Computed values

r2SCAN+rVV10 shifted to the HSE06 gap run on C₁₈H₁₈O₅ [#5] finished: refractive index at long wavelengths = 1.80, electronic permittivity = 3.24, refractive index at 589 nm = 1.87, birefringence at long wavelengths = 0.103, birefringence at 589 nm = 0.134, Abbe number = 14